According to ωB97M-V//ωB97X-D3(BJ), gaseous BCl2(NC4H8) (name: dichloro(pyrrolidino)borane) (remark: the ion is at best metastable) has a B 2p share of the extra electron's orbital in the relaxed anion of 39 %, a B 2s share of the extra electron's orbital in the relaxed anion of 15 %, a Cl 3p share of the extra electron's orbital in the relaxed anion of 13 %, a N 2p share of the extra electron's orbital in the relaxed anion of 9 %, a H 1s share of the extra electron's orbital in the relaxed anion of 5 % and a share of the extra electron's orbital in the relaxed anion that lies outside the free atoms' occupied shells of 17 %.